1. thermal atomic layer deposition of copper on Cu(111) from copper acetylacetonate (Cu(acac)2) and O2, doses: 10 Pa for 2 s then 100 Pa for 10 s, with 5 s purges, acac: acetylacetonate: a mean-field microkinetic model on rev-vdW-DF2 (worse than guessing on published processes) (remark: this model missed its lab check; the growth of metal is probably false, as such processes give oxides; the precursor already loosens a ligand as it lands; the model has no sink for the precursor's carbon, so any that stays limits growth; saturation is unsure, as dense layers rebuild the surface; unlimited, CVD-like growth from an endless supply of gas, with solid C favoured) net Cu growth per cycle (400 °C) 480 atoms/nm²
2. neutral Si–O bond hydrolysis in Si(OH)F2–OSiH3 (SiO2 cluster model) in water, 1 further explicit water, in pure water, associative path: DLPNO-CCSD(T)/CBS//B3LYP-D4 plus ωB97M-V/SMD solvation (remark: this method missed its lab check) Gibbs energy of the product complex relative to the separated reactants (25 °C) 23.7 kJ/mol
3. bare CoSi2(111), ending in a Si-Co-Si trilayer, surface Co atom (bonded to 7 Si, and to Al of the adsorbate; 0.6 Å below the adsorbate-free surface's top heavy atom) beside intact adsorbed Al(NMe2)3, coverage 0.91 per nm²: RPBE ΔSCF on r2SCAN+rVV10 geometries (remark: its lab check passed, but had no case like this; its calibration, in a metal, may not carry over) core-level Co 2p3/2 binding energy (from the Fermi level, calibrated to one measured line) 778.63 eV
4. β-Si3N4(0001) with 6.0 OH and 6.0 NH per nm², F atom (bonded to B) of intact adsorbed BF3, coverage 0.67 per nm²: PBEsol ΔSCF on r2SCAN+rVV10 geometries (remark: not checked against measurements; the surface is metastable, as it has a lower form; a bond of the surface opens) core-level F 1s binding-energy shift (relative to F bonded to B in gaseous BF3) -4.00 eV